Simulation summary

formula	symmetry	method	computed band gap [eV]
RaZn7Sc16O32	Cm	r2SCANh	4.80